Simulation summary

r²SCAN+rVV10 predicts that a La2Pt3NiIn2(11-20) slab (P3m1) (9.1 Å thick film) has a calculated band gap Eg of 0.0 eV.
PBEsol gives a LaNiCuGa(11-20) slab (R3m) (10.5 Å thick film) a calculated band gap Eg of 0.0 eV.
HSE06 gives Ba2LaTaO6 (C2/m) a calculated band gap Eg of 5.1 eV.
mBJ gives SrPbSSe (R3m) a calculated band gap Eg of 2.5 eV.
mTASK gives Ba3SrCd4Sb4Br4 (Pm) a calculated band gap Eg of 0.8 eV.
HSE03 gives a La3Bi2Se(10-10) slab (P-3m1) (11.7 Å thick film) a calculated band gap Eg of 0.0 eV.
HSE06 predicts that Ti3CrRu4 (P4/mmm) has a calculated band gap Eg of 0.0 eV.
vdW-DF-cx predicts that a Sc3RhAl3Si2(10-10) slab (P-62m) (5.7 Å thick film) has a calculated band gap Eg of 0.0 eV.
HSE06 gives Sc8AsP3Sb4 (I4/mmm) a calculated band gap Eg of 0.0 eV.
PBE0 gives antiperovskite Ca3SnO (Pm-3m) a calculated band gap Eg of 1.0 eV.
r2SCAN predicts that a LaRuCoB2(100) slab (I-4m2) (7.5 Å thick film) has a calculated band gap Eg of 0.0 eV.
r2SCAN gives ZrTeSe4 (P2/m) a calculated band gap Eg of 1.0 eV.
HSE06 gives the (110) surface of Co3AlSi5 (C2/c) (9.7 Å film) a calculated band gap Eg of 0.0 eV.
PBEsol gives Cd4PbSn3S8 (Pmm2) a calculated band gap Eg of 0.0 eV.
vdW-DF3-opt1 predicts that the (010) surface of Ti3Mo5 (C2/m) (11.2 Å film) has a calculated band gap Eg of 0.0 eV.
r2SCAN predicts that the (10-10) surface of Ca3ZnAl3Ge2 (P-62m) (12.1 Å film) has a calculated band gap Eg of 0.0 eV.
N12-SX gives an In4GaAs3Sb2(010) slab (Cm) (4.4 Å thick film) a calculated band gap Eg of 1.9 eV.
HSE06+D3(BJ) gives ZrTiSe4 (C2/m) a calculated band gap Eg of 0.4 eV.
vdW-DF3-opt1 gives TaNbN (P21/m) a calculated band gap Eg of 0.0 eV.
r²SCAN+rVV10 gives a sheet of Hf2TaS3Se3 (R3) (1 layer) a calculated band gap Eg of 0.0 eV.
r2SCAN predicts that YNi4As2 (P4_2/mnm) has a calculated band gap Eg of 0.0 eV.
HSE12s predicts that the (11-20) surface of Zr2InN (R-3m) (8.1 Å film) has a calculated band gap Eg of 0.0 eV.
PBEsol predicts that an IrCo(001) slab (I4_1/amd) (5.6 Å thick film) has a calculated band gap Eg of 0.0 eV.
PBEsol gives the (100) surface of Cs2GeI4 (I4/mmm) (8.7 Å film) a calculated band gap Eg of 0.9 eV.
PBEsol gives Mn2FeCo (Cm) a calculated band gap Eg of 0.0 eV.
HSE06 gives the (11-20) surface of Pt2CuIn4 (R-3m) (4.3 Å film) a calculated band gap Eg of 0.0 eV.
r2SCAN gives a Sc5IrNi4(110) slab (P4/mmm) (4.4 Å thick film) a calculated band gap Eg of 0.0 eV.
rev-vdW-DF2 gives VCr5 (Cmmm) a calculated band gap Eg of 0.0 eV.
r2SCAN predicts that RbCl2 (P-1) has a calculated band gap Eg of 3.0 eV.
HSE06 predicts that a MoMnGaC(11-20) slab (P-3m1) (5.9 Å thick film) has a calculated band gap Eg of 0.0 eV.
N12-SX predicts that BaAu2P4 (Fddd) has a calculated band gap Eg of 0.9 eV.
HISS+SOC gives MgY2Ga2 (P4/mbm) a calculated band gap Eg of 0.0 eV.